When Ta3NbV2C6 (space group P3m1) is calculated with LDA, the formation energy is -0.6 eV/atom.

We ran mBEEF on Cs8AsPI2 (space group C2/m) (remark: doubtful: it includes the strain energy of another functional's geometry) and found that its formation energy is -0.8 eV/atom.

We ran HSE on Ca1 Mg5 P4 (space group P-3m1, trigonal) and found that its formation energy is -0.9 eV/atom.

We ran r²SCAN on Mg2 Se1 Te3 Zn2 (space group R3m, rhombohedral) and found that its formation energy is -0.9 eV/atom.

When Cl1 Cs5 F4 (space group C2/m, monoclinic) is calculated with rMS-RPBEl (remark: doubtful: it includes the strain energy of another functional's geometry), the formation energy is -2.3 eV/atom.

We ran r²SCAN on Cs2 Ga2 Se1 Te3 (space group C2, monoclinic) and found that its formation energy is -0.9 eV/atom.

When As2 Be1 Cd1 Rb2 (space group P-4m2, tetragonal) is calculated with MS2 (remark: doubtful: it includes the strain energy of another functional's geometry), the formation energy is -0.3 eV/atom.

We ran HSE on Al1 Ta1 W6 (space group P4/mmm, tetragonal) (remark: doubtful: it includes the strain energy of another functional's geometry) and found that its formation energy is 0.1 eV/atom.

We ran r²SCAN on As1 Ca1 Sn2 (space group P4/mmm, tetragonal) and found that its formation energy is -0.4 eV/atom.

We ran PET-MAD-S 1.6 (machine-learned potential) on Si3Ge2Sn (space group I-4m2) and found that its formation energy is 0.1 eV/atom.

When Cs1 S1 Sc1 Se1 (space group R3m, rhombohedral) is calculated with HSE, the formation energy is -1.8 eV/atom.

When La2RuGe (space group Amm2) is calculated with GGA-PBEsol, the formation energy is -0.5 eV/atom.

When Ag2 Ca1 Ge1 Si1 (space group I4mm, tetragonal) is calculated with r2SCAN+D3(BJ)-ATM, the formation energy is -0.3 eV/atom.

We ran optB88-vdW on Co1 Mn1 Rh1 Sn1 (space group Pmmm, orthorhombic) (remark: doubtful: it includes the strain energy of another functional's geometry) and found that its formation energy is -0.1 eV/atom.

When As1 Na2 Se4 Tl1 (space group I-42m, tetragonal) is calculated with HSE, the formation energy is -0.6 eV/atom.

We ran PET-OMat-S (machine-learned potential) on Mg3 Sc4 Ta1 (space group P4/mmm, tetragonal) and found that its formation energy is 0.0 eV/atom.

We ran PET-MAD-S 1.6 (machine-learned potential) on Li6 Po2 Te1 (space group Immm, orthorhombic) and found that its formation energy is -1.1 eV/atom.

When Au2 Ge1 Se4 Zn1 (space group I-42m, tetragonal) is calculated with TM (remark: doubtful: it includes the strain energy of another functional's geometry), the formation energy is -0.1 eV/atom.

We ran LDA on N5 P1 Sr9 (space group Cm, monoclinic) (remark: doubtful: it includes the strain energy of another functional's geometry) and found that its formation energy is -0.8 eV/atom.

We ran PET-OMat-S (machine-learned potential) on In1 Pt3 (space group Cmmm, orthorhombic) and found that its formation energy is -0.3 eV/atom.

We ran HSE on Au1 In2 Sn2 (space group P3m1, trigonal) and found that its formation energy is 0.0 eV/atom.

We ran MS0 on Te1 Zr3 (space group P4/mmm, tetragonal) and found that its formation energy is 0.2 eV/atom.

We ran HSE on Al1 C2 Mo2 Ti1 (space group P6<sub>3</sub>/mmc, hexagonal) (remark: doubtful: it includes the strain energy of another functional's geometry) and found that its formation energy is -0.5 eV/atom.

We ran LDA on LaBiO2Te (space group I4mm) and found that its formation energy is -2.2 eV/atom.